DFT results

Fe1 In1 Sc3 in Pm3̄m (fixed La₃FeIn cell) was studied in r²SCAN, where its net magnetic moment μ equals 0.01 μ_B/atom.

Within BEEF-vdW, L12 Fe3Pt in Pm-3m (spins up-up-down) is found to have a net magnetic moment μ of 0.66 μ_B/atom. As measured, Fe3Pt (Cu3Au (L1_2) type, ordered, Pm-3m) has a saturation moment per atom of 2.2 μB (extrapolated to 0 K, magnetization).

Hf2 S4 Se2 V1 in Cm was studied in vdW-DF-C09, where its net magnetic moment μ equals 0.12 μ_B/atom.

Within mBJ, Cl2 H4 Mn1 O2 in C2/m (ε_[001] = -3%, uniaxial) (remark: not the ground state) is found to have a net magnetic moment μ of 0.56 μ_B/atom.

Within PBEsol, USn in I41/amd is found to have a net magnetic moment μ of 1.20 μ_B/atom.

Heusler VCo₂Sn was studied in WC, where its net magnetic moment μ equals 0.73 μ_B/atom. As measured, it has a saturation moment per atom of 0.302 μB (L2_1 Heusler).

Bi3 Co1 Mn1 in Cmmm was studied in PBEsol, where its net magnetic moment μ equals 0.78 μ_B/atom.

CoNiFeCu in Pmm2 (+1.5% biaxial strain in the (001) plane) was studied in PBEsol, where its net magnetic moment μ equals 1.18 μ_B/atom.

Within HSE06, Fe6 N1 O1 in R3̄ is found to have a net magnetic moment μ of 2.43 μ_B/atom.

Fe6 N1 Sc2 in P4/mmm (fixed Fe₆Ga₂N cell) was studied in PBEsol (remark: doubtful), where its net magnetic moment μ equals 0.88 μ_B/atom.

Within HSEsol, μ-W₆Fe₇ is found to have a net magnetic moment μ of 1.44 μ_B/atom.

Within LDA, Co2 Np1 in Fd3̄m is found to have a net magnetic moment μ of 0.57 μ_B/atom.

Within MS-B86bl, Ni1 O2 Rb3 in P4₂/mnm (spins antiparallel between neighbouring (001) planes) is found to have a net magnetic moment μ of 0.00 μ_B/atom.

Within LDA, La2FeRhO6 in R-3 is found to have a net magnetic moment μ of 0.00 μ_B/atom.

Fe1 Mn3 Pt3 in P1 was studied in r²SCAN, where its net magnetic moment μ equals 0.00 μ_B/atom.

Within GAM, Co5 Ge3 in Cmmm ((010) biaxial strain, ε = +2.4%) is found to have a net magnetic moment μ of 0.26 μ_B/atom.